First-principles data

| formula | symmetry | case | method | remark | result |
|---|---|---|---|---|---|
| D024 Pt₃Ti | P6₃/mmc | +1.5% (101̄0) biaxial strain | GGA-PBEsol | - | density of states within about 0.4 eV of the Fermi level 0.556 states/eV per atom; energy relative to the unstrained cell 9.066 meV/atom; mean in-plane stress, positive in tension 6.590 GPa |
| LaCoGe | P4/nmm | spins ferromagnetic | vdW-DF-cx | - | density of states within about 0.4 eV of the Fermi level 0.782 states/eV per atom; spin polarisation near the Fermi level 10.33 %; largest spin moment on one atom 0.409 μB |
| ordered CoNiGe₀.₅Si₀.₅ | P4/mmm | - | GGA-PBEsol | - | density of states within about 0.4 eV of the Fermi level 0.911 states/eV per atom |
| ordered PbTe₀.₅Se₀.₅ | P4mm | - | TM | - | density of states within about 0.4 eV of the Fermi level 0.295 states/eV per atom |
| C₈Nb₃Si₅ | P3m1 | - | WC | - | density of states within about 0.4 eV of the Fermi level 0.350 states/eV per atom |
| Cu₂O₄Y | I4₁/a | - | r²SCAN | - | density of states within about 0.4 eV of the Fermi level 0.235 states/eV per atom; spin polarisation near the Fermi level 86.74 %; largest spin moment on one atom 0.322 μB |
| Co₈TiW₃ | P3m1 | - | vdW-DF | - | density of states within about 0.4 eV of the Fermi level 1.482 states/eV per atom; spin polarisation near the Fermi level -0.33 %; largest spin moment on one atom 0.031 μB |
| Al₃Cr | I4/mmm | - | HSE | - | density of states within about 0.4 eV of the Fermi level 0.221 states/eV per atom; shear modulus (Hill average) 79.92 GPa; Young's modulus (Hill average) 184.8 GPa; largest spin moment on one atom 3.461 μB; Poisson's ratio (Hill average) 0.157; longitudinal speed of sound in a polycrystal 7.367 km/s |
| AlPt₂ | Pmma | -1% (100) biaxial strain | rMS-RPBEl | - | density of states within about 0.4 eV of the Fermi level 0.238 states/eV per atom |
| Pt₄SnTe₁₀ | C2/m | pressure: 3 GPa | LDA | - | density of states within about 0.4 eV of the Fermi level 0.387 states/eV per atom |
| ordered SnS₀.₂SeTe₀.₈ | P3m1 | +2% (0001) biaxial strain | SCAN | - | density of states within about 0.4 eV of the Fermi level 0.250 states/eV per atom |
| Al₂GaMn | P6₃/mmc | ↑↑ spin arrangement | r²SCAN | - | density of states within about 0.4 eV of the Fermi level 0.499 states/eV per atom; spin polarisation near the Fermi level -70.26 %; largest spin moment on one atom 1.976 μB |
| CCr₂PtW | P4/mmm | at the lattice parameters of WCr₂PtN | r²SCAN | - | density of states within about 0.4 eV of the Fermi level 0.668 states/eV per atom; shear modulus (Hill average) 145.9 GPa; Young's modulus (Hill average) 362.7 GPa; largest spin moment on one atom 1.848 μB; Poisson's ratio (Hill average) 0.243; longitudinal speed of sound in a polycrystal 5.727 km/s |
| Mn₅Ni₇ | Cmmm | - | r²SCAN | - | density of states within about 0.4 eV of the Fermi level 0.639 states/eV per atom; spin polarisation near the Fermi level -48.24 %; shear modulus (Hill average) 59.68 GPa; Young's modulus (Hill average) 158.2 GPa; largest spin moment on one atom 3.742 μB; Poisson's ratio (Hill average) 0.325 |
| B₆Cr₂Sc | P6/mmm | - | HSE | - | density of states within about 0.4 eV of the Fermi level 0.184 states/eV per atom; spin polarisation near the Fermi level 4.90 %; shear modulus (Hill average) 220.7 GPa; Young's modulus (Hill average) 491.9 GPa; elastic constant C11 605.3 GPa; elastic constant C12 67.43 GPa |
| Cd5CuO6 | P31m | - | r²SCAN | - | density of states within about 0.4 eV of the Fermi level 0.173 states/eV per atom; spin polarisation near the Fermi level -79.73 %; largest spin moment on one atom 0.677 μB |
| La₃N₆Ni₂ | I4/mmm | pressure: 1.5 GPa | MS-B86bl | doubtful: the average over energy may be far from the value at the Fermi level itself, and can even change the other way | density of states within about 0.4 eV of the Fermi level 0.507 states/eV per atom |
| Co₂Cu₈Pt | C2/m | - | r²SCAN | - | density of states within about 0.4 eV of the Fermi level 0.473 states/eV per atom; spin polarisation near the Fermi level -37.29 %; largest spin moment on one atom 1.936 μB |
| GaMn₂S₈Ti₃ | R3̄m | - | GGA-PBEsol | not the ground state | density of states within about 0.4 eV of the Fermi level 0.518 states/eV per atom; spin polarisation near the Fermi level -27.83 %; shear modulus (Hill average) 31.16 GPa; Young's modulus (Hill average) 83.02 GPa; elastic constant C11 122.4 GPa; elastic constant C12 54.98 GPa |
| LaMoO4 | C2/c | - | GGA-PBEsol | - | density of states within about 0.4 eV of the Fermi level 0.361 states/eV per atom; spin polarisation near the Fermi level 62.73 %; largest spin moment on one atom 0.726 μB |
| V3Cr4 | R-3 | +1% uniaxial strain along [0001], other dimensions held | r²SCAN | - | density of states within about 0.4 eV of the Fermi level 0.886 states/eV per atom; energy relative to the unstrained cell 1.084 meV/atom; uniaxial stress, positive in tension 2.858 GPa |
| silver(II) triflate (AgC₂S₂O₆F₆) | P1̄ | - | SCAN+rVV10 | - | density of states within about 0.4 eV of the Fermi level 0.136 states/eV per atom |
| Ir₂Ru₃Sc₆ | Immm | - | LDA | - | density of states within about 0.4 eV of the Fermi level 0.586 states/eV per atom |
| In5AlN4As2 | P3m1 | - | WC | - | density of states within about 0.4 eV of the Fermi level 0.152 states/eV per atom |